LDA run on xenotime YPO4 (I41/amd) finished: lowest zone-centre optic mode frequency (negative when imaginary) = 98.84 1/cm
GGA-PBEsol run on TiZrSrBaO6 (P4/n) finished: formation energy per atom = -3.31 eV per atom
GGA-PBE run on NbSe2, 2D sheet finished: near-Fermi-level density of states (DOS, window half-width ≈ 0.4 eV) = 0.523 states/eV per atom
GGA-PBEsol run on Ag3Hg3Sn2 (Pmm2) finished: near-Fermi-level density of states (DOS, window half-width ≈ 0.2 eV) = 0.326 states/eV per atom
HSE06@PBE run on Y2GeSiO7 (Cm), +2% uniaxial strain along [001], other dimensions held finished: computed energy gap = 6.27 eV
RPBE run on PbLi (Fd-3m) finished: near-Fermi-level density of states (DOS, window half-width ≈ 0.2 eV) = 0.411 states/eV per atom
GGA-PBE run on CoNiGe2 (Pmc21), -1.5% biaxial strain in the (100) plane finished: largest Co–ligand distance in the first coordination shell = 2.887 Å, strain along the (100) plane normal = 2.182 %
GGA-PBEsol run on ZrTi2MnO6 (R3) (remark: doubtful) finished: density = 5.104 g cm⁻³, mean nearest-neighbour (NN) spacing = 2.005 Å, lattice constant a = 5.207 Å, length of lattice vector c = 14.05 Å, ⟨d_NN⟩ (Zr site, 6-fold coordination) = 2.115 Å